Computed values

Task: estimate the RPBE//r2SCAN+rVV10 result for the reaction O-H* + WF6 → O-WF5* + HF on model Ru native oxide: disordered RuO2 overlayer on Ru(0001), 3.8 OH per nm² (1.57 nm² periodic slab model) (remark: not checked against measurements; its electronic state is in doubt; one patch of a glass that a learned potential made; other bonds change too).
Answer: reaction energy with the products still adsorbed, referenced to the separated reactants 0.86 eV, reaction energy from the separated reactants to the separated products 0.32 eV and reaction energy for desorption of the gaseous product -0.53 eV

Q: What does HSE06 on r2SCAN geometries give for an O atom (bonded to 2 In and 2 Ga at 1.97 to 2.22 Å) in indium gallium oxide (amorphous, 1 In per 5 Ga) (melt-quench model no. 2, without defects) (remark: such values missed their lab check; a learned potential made the glass)?
A: The ¹⁷O quadrupole coupling constant (C_Q) is 1.87 MHz.

Task: estimate the RPBE ΔSCF on r2SCAN+rVV10 geometries result for a surface Al atom (bonded to 7 Al, and to O of the adsorbate; 0.3 Å above the adsorbate-free surface's top heavy atom) beside intact adsorbed MoO2Cl2 on bare (111)-oriented aluminum surface (θ = 0.91 nm⁻²) (remark: its lab check passed, but had no case like this; partly dissociated, with a bond stretched by over 18%; at best metastable, as a reacted form is lower).
Answer: binding energy E_b of the aluminum 2p3/2 level with respect to the Fermi energy after calibration to one experimental line 72.78 eV and ΔBE(Al 2p3/2) vs. the substrate peak 0.13 eV

Q: What does r2SCAN-D4//PBE0-D3(BJ) give for the gas-phase reaction InEt3 + HF → InEt2F + C2H6 (remark: not checked against measurements)?
A: The 298 K reaction enthalpy is -138.3 kJ mol⁻¹.